Simulation summary

SrAg2GaGe (strontium silver gallium germanide) (space group Imm2, no. 44) by DFT (PBEsol) (remark: without LO-TO splitting) → top optical phonon 207 cm⁻¹
AgAu3C4N4S4 (space group Pm, no. 6) by DFT (PBEsol) → density 5.085 g/cm³, mean distance to the nearest neighbour 1.505 Å, lattice constant a 7.650 Å, lattice constant b 3.782 Å, lattice constant c 10.51 Å, β of the conventional cell 90.70 °
SnSi3Ge6 (space group Cm) by DFT (r2SCAN) → calculated band gap 0.5 eV
CaMo2O4 (space group I41/amd), +1.2% uniaxial strain along [100] by LAK → calculated smallest direct gap 1.405 eV